Simulation summary

compound, space group, case, measured, functional, result
WCd7Zn8Sn16Sb32, P-4, -, -, r2SCANh, calculated density 5.74 g cm⁻³; formation energy with respect to competing phases 53 meV per atom
Mg2Ag5Sn, P4/mmm, -, -, r2SCAN+rVV10, calculated density 8.13 g cm⁻³; formation energy with respect to competing phases 11 meV per atom; cohesive energy per atom 2.98 eV per atom; Fermi-level density of states 0.26 per eV per atom
HfTi4Te10, P-3m1, -, -, r2SCAN+rVV10, calculated density 6.52 g cm⁻³; formation energy with respect to competing phases 6 meV per atom; cohesive energy per atom 4.28 eV per atom; Fermi-level density of states 0.38 per eV per atom
Dy2CdTe4, Fd-3m, -, -, r2SCAN meta-GGA, calculated density 6.33 g cm⁻³; formation energy with respect to competing phases 18 meV per atom
hexaindium heptasulfide (In6S7), P2_1/m, -, -, r2SCAN meta-GGA, calculated density 4.98 g cm⁻³; formation energy with respect to competing phases 23 meV per atom; cohesive energy per atom 3.40 eV per atom
Gd2PdSb4, P-4m2, -, -, r2SCAN meta-GGA, calculated density 8.15 g cm⁻³; formation energy with respect to competing phases 56 meV per atom; cohesive energy per atom 4.05 eV per atom; Fermi-level density of states 0.47 per eV per atom
Pb4GeTeS4, R3m, -, -, r2SCAN+rVV10, calculated density 7.26 g cm⁻³; formation energy with respect to competing phases 52 meV per atom; cohesive energy per atom 3.63 eV per atom
Ni7PdSi8, P-1, -, -, r2SCAN meta-GGA, calculated density 6.27 g cm⁻³; formation energy with respect to competing phases 21 meV per atom; cohesive energy per atom 5.09 eV per atom; Fermi-level density of states 0.27 per eV per atom
Mo4Cr, I4/m, -, -, r2SCAN meta-GGA, calculated density 9.64 g cm⁻³; formation energy with respect to competing phases 97 meV per atom; cohesive energy per atom 5.10 eV per atom; Fermi-level density of states 0.40 per eV per atom
dihafnium selenide (Hf2Se), P6_3/mmc, -, -, r2SCAN meta-GGA, calculated density 11.56 g cm⁻³; formation energy with respect to competing phases -43 meV per atom; cohesive energy per atom 6.02 eV per atom; Fermi-level density of states 0.35 per eV per atom
Zr3Zn3C, Fd-3m, -, -, r2SCAN meta-GGA, calculated density 7.08 g cm⁻³; formation energy with respect to competing phases -8 meV per atom; cohesive energy per atom 4.72 eV per atom; Fermi-level density of states 0.70 per eV per atom
Ba16Co15MnO48, P-1, -, -, r2SCAN+U, calculated density 6.06 g cm⁻³; formation energy with respect to competing phases -1 meV per atom
TiTa3C4, Cmmm, -, -, r2SCAN meta-GGA, calculated density 12.19 g cm⁻³; formation energy with respect to competing phases 5 meV per atom; cohesive energy per atom 8.15 eV per atom; Fermi-level density of states 0.30 per eV per atom
RaPd6Ga4, P-6m2, -, -, r2SCAN meta-GGA, calculated density 9.89 g cm⁻³; formation energy with respect to competing phases 37 meV per atom; cohesive energy per atom 4.04 eV per atom; Fermi-level density of states 0.42 per eV per atom
Zr5Au3, P4/mmm, -, -, r2SCAN meta-GGA, calculated density 10.44 g cm⁻³; formation energy with respect to competing phases 24 meV per atom; cohesive energy per atom 5.30 eV per atom; Fermi-level density of states 0.60 per eV per atom
Pb5ZrTi4O15, Cmm2, -, -, r2SCAN meta-GGA, calculated density 7.73 g cm⁻³; formation energy with respect to competing phases 10 meV per atom; cohesive energy per atom 5.82 eV per atom
Y3Pd, Pnma, -, -, r2SCAN+rVV10, calculated density 5.56 g cm⁻³; formation energy with respect to competing phases -10 meV per atom; cohesive energy per atom 4.84 eV per atom; Fermi-level density of states 0.92 per eV per atom
ScRuZn2, Fm-3m, -, -, r2SCAN meta-GGA, calculated density 7.61 g cm⁻³; formation energy with respect to competing phases 165 meV per atom; cohesive energy per atom 3.59 eV per atom; Fermi-level density of states 1.04 per eV per atom
LuInO3, Ibca, -, LuInO3 (P63cm): density 8.3 g/cm³, r2SCAN+rVV10, calculated density 8.36 g cm⁻³; formation energy with respect to competing phases 30 meV per atom; cohesive energy per atom 6.04 eV per atom
MnMo2Se4, C2/m, -, -, r2SCAN+rVV10, calculated density 6.87 g cm⁻³; formation energy with respect to competing phases 78 meV per atom; cohesive energy per atom 4.41 eV per atom
Zr3SnC, Pm-3m, -, -, r2SCAN+rVV10, calculated density 7.12 g cm⁻³; formation energy with respect to competing phases 176 meV per atom; cohesive energy per atom 6.47 eV per atom; Fermi-level density of states 0.71 per eV per atom
BaNi2P4, Immm, -, -, r2SCAN meta-GGA, calculated density 5.12 g cm⁻³; formation energy with respect to competing phases -14 meV per atom; cohesive energy per atom 4.31 eV per atom; Fermi-level density of states 0.27 per eV per atom
Ca8La8Co7CrNb8O48, P1, -, -, r2SCAN+U, calculated density 5.69 g cm⁻³; formation energy with respect to competing phases 21 meV per atom
VBO4, I-4, -, -, r2SCAN+rVV10, calculated density 2.63 g cm⁻³; formation energy with respect to competing phases 36 meV per atom; cohesive energy per atom 6.24 eV per atom
Cs2SnBi2, Ibam, -, -, r2SCAN+rVV10, calculated density 5.46 g cm⁻³; cohesive energy per atom 2.45 eV per atom
Zr6Ni16Si7, Fm-3m, -, -, r2SCAN meta-GGA, calculated density 7.57 g cm⁻³; formation energy with respect to competing phases -89 meV per atom; cohesive energy per atom 5.66 eV per atom; Fermi-level density of states 0.56 per eV per atom
stannite Cu2BeSnS4, -, -, -, r2SCAN meta-GGA, calculated density 4.34 g cm⁻³; formation energy with respect to competing phases 26 meV per atom; cohesive energy per atom 3.94 eV per atom
Hf5Zr3N2, C2/m, -, -, r2SCAN meta-GGA, calculated density 10.57 g cm⁻³; formation energy with respect to competing phases 9 meV per atom; cohesive energy per atom 6.68 eV per atom; Fermi-level density of states 0.54 per eV per atom
FeCo5, Cmmm, -, -, r2SCAN meta-GGA, calculated density 8.73 g cm⁻³; formation energy with respect to competing phases 10 meV per atom; cohesive energy per atom 4.78 eV per atom; Fermi-level density of states 0.79 per eV per atom
ScTa2O6, P2_1/c, non-spin-polarized, -, r2SCAN+rVV10, calculated density 7.89 g cm⁻³; cohesive energy per atom 7.49 eV per atom; Fermi-level density of states 0.436 per eV per atom
IrNb9S20, P-1, -, -, r2SCAN+rVV10, calculated density 4.70 g cm⁻³; formation energy with respect to competing phases 53 meV per atom; cohesive energy per atom 5.45 eV per atom; Fermi-level density of states 0.31 per eV per atom
Y11NiAl20O48, F222, -, -, r2SCAN meta-GGA, calculated density 4.53 g cm⁻³